First-principles data

1. Ge₂Si₃C₃ (P3m1): r2SCAN meta-GGA atomic volume 12.9 A^3/atom